ordered AlAs₀.₈₇₅Sb₀.₁₂₅ in C2, #5 by r2SCAN meta-GGA -> ΔE_f -0.58 eV/atom